Calculated properties

PBEsol gives a (001)-oriented surface of NbO8Sc2Ta (No. 71) (6.8 Å thick film) an electron affinity of 4.02 eV.

PBE+D4 predicts that a (11-20)-oriented surface of AlGaN2 (No. 156) (6.3 Å thick film) has an electron affinity of 3.54 eV.

PBE predicts that a (11-20)-oriented surface of OSSr2 (No. 166) (5.9 Å thick film) has an electron affinity of 1.79 eV.

LDA gives a two-dimensional crystal of Cl2HfN2Zr (No. 160) (1-layer slab) an electron affinity of 4.86 eV.

HSE06 predicts that a two-dimensional crystal of InS has an electron affinity of 4.27 eV.

r2SCAN gives a (001)-oriented surface of SiSn (No. 51) (film thickness: 6.1 Å, termination: H) an electron affinity of 3.95 eV.

r2SCAN gives a (11-20)-oriented surface of Bi2O6Sr (No. 162) (5.6 Å thick film) an electron affinity of 6.02 eV.

PBEsol predicts that a (010)-oriented surface of MgO2Zn (No. 59) (6.4 Å thick film) has an electron affinity of 3.02 eV.